Simulation summary

orthorhombic IrRh5Ti2 (Amm2, orthorhombic) by DFT-r2SCAN → volume-normalized absorption cross section of a small nanosphere in water (400–700 nm) 5.7 μm²/μm³, volume-normalized absorption cross section of a small nanosphere in water (700–1350 nm) 3.2 μm²/μm³
tetragonal In8La2Ni (P4/mmm, tetragonal) by DFT-r2SCAN → volume-normalized absorption cross section of a small nanosphere in water (400–700 nm) 15 μm²/μm³, volume-normalized absorption cross section of a small nanosphere in water (700–1350 nm) 4.0 μm²/μm³